Simulation summary

DFT (LDA) gives the (001) face of monoclinic KAsF6 in C2/m (t_film = 4.2 Å) (remark: doubtful: it includes the strain energy of another functional's geometry) a surface energy γ of 0.10 J m-2.
DFT-HSE06 predicts that the Ta_Ag defect (5-fold site) in tetragonal Ag6SiSO8 in I4_1/amd (site fraction 1/12) has an energy of substitution of -1.91 eV.
DFT-PBEsol gives the Mn_Zn^{0} defect (6-fold site) in rhombohedral WZn2MnO6 in R3 (supercell size: 40 atoms) (remark: not the ground state) a total magnetic moment per cell of 25 μ_B and a maximum spin magnetic moment on a single atom of 4.035 μ_B.
DFT-HSE06 predicts that tetragonal AuK2Br4 in P4/mmm has an electronic DOS in a window of about ±0.4 eV centered on the Fermi energy of 0.291 states/eV per atom.
DFT-HSE06 gives tetragonal In2Pd5Sc in I4/mmm an electronic DOS in a window of about ±0.4 eV centered on the Fermi energy of 0.250 states/eV per atom.
PET-OMat-S (machine-learned potential) predicts that the (001) surface of WPd4 in I4/m (5.7 Å film) has a surface energy γ of 2.00 J m-2.
DFT-HSE06 gives the Cd_In defect in orthorhombic InBi3Se6 in Cmc2_1 (site fraction 1/4) an energy of substitution of 1.07 eV.
LDA (VWN) predicts that Ba3Sr3ZrO8 in C2/m (remark: doubtful: it includes the strain energy of another functional's geometry) has a formation energy referenced to the Fm-3m phases of Sr6ZrO8 and Ba6ZrO8 of 29.20 meV/atom.
DFT-PBEsol predicts that the (001) face of orthorhombic WMg3N3 in Cmcm (t_film = 4.4 Å) has a surface energy γ of 1.03 J m-2.
HSE12s predicts that the (110) face of tetragonal ZrHf4C5 in I4/mmm (t_film = 4.6 Å) has a WF of 3.06 eV.
r²SCAN+SOC predicts that rhombohedral Mo3Ta2 in R-3m has an electronic DOS in a window of about ±0.4 eV centered on the Fermi energy of 0.475 states/eV per atom.
EAM (force field) gives monoclinic Ni3Pt4Ta2 in C2/m a polycrystalline shear modulus in the Voigt-Reuss-Hill approximation of 52.10 GPa, a VRH-averaged elastic modulus E of 144.2 GPa, a VRH Poisson's ratio of 0.384, an aggregate compressional wave velocity VP of 3.989 km/s, a shear sound speed (polycrystalline) of 1.733 km/s and a θD from elastic constants of 241.7 K.
DFT-HSE06 predicts that the (100) face of orthorhombic NbTaHf2O8 in Cmm2 (t_film = 10.2 Å) has a calculated band gap of 0.00 eV.
r²SCAN+SOC predicts that the (010) face of monoclinic WGeAs in C2/m (t_film = 8.1 Å) (remark: doubtful: it includes the strain energy of another functional's geometry) has a surface energy γ of 1.80 J m-2.
PBEsol+SOC gives Cl substituting for F (next to 1 Fe and 2 Mg) in MgFeF4 in C2/c (1 in 16) a total magnetic moment per cell of 15.99 μ_B, a maximum spin magnetic moment on a single atom of 3.662 μ_B and a maximum absolute local orbital moment of 0.118 μ_B.
DFT (LDA) predicts that the Sn_S^{0} defect (site 1 of 3) in trigonal Sn3GeS3Se5 in P3m1 (48-atom cell, chemical potentials of the pure elements) (remark: doubtful: it includes the strain energy of another functional's geometry) has an energy of formation of -0.48 eV.
DFT-r2SCAN predicts that the In_Ti defect in tetragonal TiZrMg2O6 in P4mm (site fraction 1/4) has a cell length a of 3.837 Å, a length of lattice vector c of 10.51 Å, an avg. dopant–NN distance of 1.999 Å and a change in cell volume per atom of 2.245 %.
DFT-PBEsol gives the (11-20) surface of CsSnSb in P63mc (4.5 Å film) a calculated direct band gap of 0.849 eV.
rMS-RPBEl gives the Pt_Si defect in Mn5Si3-type Y5Si3 (site fraction 1/12) an electronic DOS in a window of about ±0.4 eV centered on the Fermi energy of 0.658 states/eV per atom.
DFT-r2SCAN gives orthorhombic Cd2RbK3Cl4Br4 in Amm2 an electron effective mass m* of 0.47 m0.
DFT-r2SCAN gives the (110) face of cubic VKCl6 in F-43m (t_film = 17.0 Å) a VBM depth below vacuum of 7.54 eV.
DFT-HSE06 predicts that the (110) face of tetragonal SrBa in I4_1/amd (t_film = 10.1 Å) has a calculated band gap of 0.00 eV.
DFT-HSE06 predicts that a (11-20) film of SrBiO3 (about 12 Å thick (on the ordered crystal's own axes), with Se for the outermost O) has an E_vac − E_CBM of 5.04 eV.
DFT-PBEsol predicts that cubic Cu4AuZr in F-43m has an enthalpy of formation of -0.30 eV atom⁻¹.